Computed values

According to DFT-PBE, Rh2TiLi (space group No. 225) has a N(E) within ~0.2 eV of EF of 0.544 states/eV per atom and an average Fermi velocity of 4.925 10⁵ m/s.